Calculations on tetragonal ScBiO2Te [I4mm] (-2% biaxial strain in the (110) plane) with PW91 yield a calculated direct band gap of 1.690 eV.

With r2SCAN meta-GGA, we obtain for delafossite CuTaN2 [R-3m] (+0.8% biaxial strain in the (10-10) plane) a calculated direct band gap of 0.975 eV.

Calculations on orthorhombic BaAg2SnS4 [I222] (+1% biaxial strain in the (001) plane) with PBE0@PBE yield a calculated direct band gap of 2.815 eV.

Calculations on trigonal CdZnTe2 [P3m1] (at 1.5 GPa) with DFT (PBEsol) yield a calculated direct band gap of 0.837 eV.

Calculations on YScInN3 [C2/m] (at 16 GPa) with DFT-LDA yield a calculated direct band gap of 1.433 eV.

Calculations on tetragonal La2ScAlO6 [P4/mmm] (at 7.5 GPa) with HSE03 yield a calculated direct band gap of 4.113 eV.

With HSEsol, we obtain for trigonal GaAlAs2 [P3m1] a calculated direct band gap of 1.469 eV.

With PBE0@PBE, we obtain for MgZnSi2N4 [P21] (-0.8% uniaxial strain along [100]) a calculated direct band gap of 6.260 eV.